Simulation summary

* Ni in Fm-3m, step along [011] on the (100) surface, unreconstructed, one layer high, from the vicinal (11 -1 1) surface with terraces 13.5 Å wide: r2SCAN+rVV10 on rescaled PBEsol geometries (remark: this method missed its lab check) step formation energy E_step per unit cell along the step 180 meV, step energy per unit length 73.2 meV/Å
* W in #229, [0-11] step (for a miscut toward (100)) on the (211) surface, no reconstruction, monolayer-high, from the (833) vicinal surface with 10.0 Å wide terraces: PBEsol (remark: the same calculation in r2SCAN+rVV10 missed its lab check; depends on the convention for the terraces' area, here their perpendicular projection) step formation energy E_step per unit cell along the step 658 meV, step energy per unit length 147.4 meV/Å